Calculated properties

compound	space group	system	theory	remark	result
rhombohedral Co₅Cu₂	R3̄m	-	PBEsol+DMFT	-	largest long-lived d-shell local moment in the paramagnetic state 0.838 μ_B; largest unscreened (instantaneous) d-shell local moment 1.633 μ_B; quasiparticle mass enhancement 1/Z 2.286
monoclinic In₅N₄P	Cm	sulfur on the nitrogen site (site 4 of 4), 1 out of 12	DFT (r2SCAN)	-	DOS near EF (about ±0.4 eV) 0.087 states/eV per atom
orthorhombic CaRhZn	Pnma	(010)-oriented surface, thickness t = 13.1 Å	DFT (LDA)	doubtful: it includes the strain energy of another functional's geometry	surface formation energy 1.43 J/m^2
monoclinic Cu₂HgSnSeTe₃	Cm	sulfur on the selenium site, 1 out of 4	DFT (r2SCAN)	-	energy of substitution -0.04 eV